| crystal | case | functional | remark | change in surface-normal dipole per cell with products adsorbed vs. the pre-reaction surface (outward positive) [e Å] |
|---|---|---|---|---|
| pristine Si(100) in the p(2×2) asymmetric-dimer structure | etch step F2(g) → 2 F (each on 1 Si) (F2 breaking its F-F bond), cell area 1.18 nm² | r2SCAN+rVV10 | - | -0.15 |
| amorphous SiO₂ surface with 1.4 free OH/nm² | etch step (*O)3Si(OH) + H2O(g) → (*O)2Si(OH)2 + *OH (H2O breaking the Si-O back bond), at the Si atom initially coordinated to four O atoms at 1.62, 1.64, 1.64 and 1.66 Å, breaking the 1.66 Å bond, 1.45 nm² supercell | r2SCAN+rVV10 | one patch of a glass that a learned potential made; one site of one small amorphous model; other bonds change too; the surface is metastable, as it has a lower form | 0.08 |